Computed values

We ran DFT-PBE on PbZrO3 (P4mm) (remark: doubtful: it includes the strain energy of another functional's geometry) and found that its E_f is -2.42 eV/atom. We ran PBEsol+D3(BJ) on a sheet of Bi3SbS6 and found that its E_f is -0.38 eV/atom. When KLaSn2O6 (#123) is calculated with MACE-MPA-0+D3(BJ) (machine-learned potential), the E_f is -2.39 eV/atom. We ran rev-vdW-DF2 on Hf4S5SeTe2 (#156) and found that its E_f is -1.26 eV/atom. We ran r2SCAN+rVV10 on PdTa2P3F3 (#8) and found that its E_f is -1.29 eV/atom. We ran DFT-PBE on TiTaRu2 (#123) (remark: doubtful: it includes the strain energy of another functional's geometry) and found that its E_f is -0.51 eV/atom. We ran DFT (LDA) on LaScBi2O6 (#146) and found that its E_f is -2.45 eV/atom. We ran DFT-PBE on NiPt3Si4 (#107) and found that its E_f is -0.54 eV/atom. We ran PET-OMat-S (machine-learned potential) on PdNiGeSi (Pmn21) and found that its E_f is -0.39 eV/atom. When Au4Ge3Si3 (#187) is calculated with DFT-PBE, the E_f is 0.14 eV/atom. We ran DFT-PBEsol on NbHg6 (#225) and found that its E_f is 0.09 eV/atom. We ran DFT-r2SCAN on In2GaAl2P5 (#160) and found that its E_f is -0.52 eV/atom. We ran DFT-r2SCAN on LuAlO3 (#140) (remark: doubtful: it includes the strain energy of another functional's geometry) and found that its E_f is -3.65 eV/atom. When Ag2AlInTe4 (#82) is calculated with DFT-PBE, the E_f is -0.33 eV/atom. We ran LAK on KCNTe (#57) and found that its E_f is -0.33 eV/atom. When Ga4AlP5 (#119) is calculated with DFT-PBE, the E_f is -0.46 eV/atom. When PrCrSe3 (#221) is calculated with DFT-PBEsol, the E_f is -0.85 eV/atom. When In3GaP3Sb (#25) is calculated with DFT-PBEsol, the E_f is -0.16 eV/atom. When HfZrTi2O8 (#6) is calculated with DFT-PBEsol, the E_f is -3.24 eV/atom. We ran DFT-r2SCAN on Ga2AlAs3 (#156) and found that its E_f is -0.52 eV/atom. When CoCuIn (P3m1) is calculated with DFT-PBEsol, the E_f is 0.30 eV/atom. We ran DFT-PBE on YGaAl4N6 (#8) (remark: doubtful: it includes the strain energy of another functional's geometry) and found that its E_f is -1.30 eV/atom. We ran DFT-PBEsol on Ge2ZrHfO6 (#25) and found that its E_f is -2.33 eV/atom. We ran DFT-r2SCAN on SnBiBr (#156) (remark: doubtful: it includes the strain energy of another functional's geometry) and found that its E_f is -0.15 eV/atom.